Simulation summary

LDA run on La₅GeSe₄ (I4/m), neutral V(La) (next to 2 Ge and 4 Se), 30-atom cell, from the pure elements (remark: doubtful: it includes the strain energy of another functional's geometry) finished: formation enthalpy = 3.64 eV
r²SCAN run on ZnCdGeO₄ (Cmcm), neutral V(O) (4-fold site), 28-atom cell, from the pure elements finished: formation enthalpy = 3.87 eV
vdW-DF2 run on Sb₂Se (P3̄m1), neutral V(Se) (6-fold site), 36-atom cell, Se-rich (remark: doubtful: it includes the strain energy of another functional's geometry) finished: formation enthalpy = 1.48 eV
vdW-DF3-opt1 run on PtHfGe (Pnma), neutral Hf(Pt), 24-atom cell, from the pure elements (remark: doubtful: it includes the strain energy of another functional's geometry) finished: formation enthalpy = 1.76 eV
HSE run on Pt₂TiZrSi₂ (P4̄m2), neutral Pt(Ti), 48-atom cell, from the pure elements finished: formation enthalpy = 4.50 eV
PET-OMAD-S (machine-learned potential) run on Al₂Mo₃NbC₂ (P3m1), neutral V(C) (next to 6 Mo), 32-atom cell, from the pure elements finished: formation enthalpy = 0.45 eV
GGA-PBEsol run on NiTa₃S₆ (P6₃22), neutral Ni(Ta) (site 2 of 2), 40-atom cell, from the pure elements finished: formation enthalpy = 3.56 eV
PET-OMat-S (machine-learned potential) run on CrV₅ (Cmmm), neutral vanadium antisite on the Cr site, 24-atom cell, Cr-rich finished: formation enthalpy = 0.18 eV
HSE run on CrZnScO₄ (Imma), neutral Zn(Cr), 28-atom cell, from the pure elements (remark: doubtful: it includes the strain energy of another functional's geometry) finished: formation enthalpy = 3.85 eV
r²SCAN run on Al₂W₃Zr₃C₄ (P3m1), neutral V(Al) (next to 6 Al, 3 W and 3 Zr), 48-atom cell, from the pure elements finished: formation enthalpy = 3.28 eV
rVV10 run on Sn₃Br₂I₄ (P3̄m1), neutral V(I) (site 2 of 2), 36-atom cell, from the pure elements finished: formation enthalpy = 2.74 eV
r²SCAN run on Zn₂GeSiN₄ (Pm), neutral V(Zn) (4-fold site), 32-atom cell, from the pure elements finished: formation enthalpy = 4.54 eV
HSE run on AgPt₂S₃ (P3̄m1), neutral Pt(Ag), 36-atom cell, from the pure elements (remark: doubtful: it includes the strain energy of another functional's geometry) finished: formation enthalpy = 1.66 eV
SevenNet-0+D3(BJ) (machine-learned potential) run on Hg₂MgTe₃ (P3m1), neutral V(Te) (site 1 of 6), 48-atom cell, from the pure elements finished: formation enthalpy = 0.97 eV
GGA-PBEsol run on RuMo₄Ti₃N₈ (Cm), neutral V(N) (site 6 of 8), 32-atom cell, from the pure elements finished: formation enthalpy = 1.12 eV
r²SCAN run on Sn3PtS7Te (R3m), neutral S-on-Sn antisite, 24-atom cell, from the pure elements finished: formation enthalpy = 2.81 eV